Calculated properties

Cr4N3 (space group I4/mmm); SevenNet-0 (machine-learned potential); volume 9.0 A^3/atom
Cs4Cu2PSb (space group Amm2); r2SCAN; volume 36.6 A^3/atom
Ba4Ga (space group I4/m); PET-OMAD-S (machine-learned potential); lowest zone-center optical phonon frequency (negative if imaginary) 46.51 cm-1
NiAg5 (space group Cmmm), in the PdAg5 lattice; r2SCAN; mean nearest-neighbour distance 2.819 Å; average of the 12 shortest interatomic distances from the Ni site 2.847 Å
NbWGe2Si2 (space group C2/m), +1.6% biaxial strain in the (001) plane, other dimensions held; LDA; N(E) within ~0.2 eV of E_F 0.266 states/eV per atom; total energy per atom referenced to zero strain 10.61 meV atom⁻¹; mean in-plane stress (negative in compression) 7.109 GPa
Lu2Pd5B4 (space group Fmmm); r2SCAN; volume 13.5 A^3/atom
ordered GaAs0.75Sb0.25 (space group P-4m2); PET-OMAD-S (machine-learned potential); elastic stiffness coefficient c44 45.18 GPa; polycrystalline Poisson's ratio ν (Hill average) 0.249; empirically estimated Vickers hardness 5.245 GPa; longitudinal wave velocity of the polycrystalline aggregate 4.393 km/s; transverse acoustic velocity v_T in polycrystalline form 2.539 km/s; θ_D from the mean sound velocity 290.5 K
rhenium ditelluride (space group P-6m2); rev-vdW-DF2; lowest zone-center optical phonon frequency (negative if imaginary) 15.17 cm-1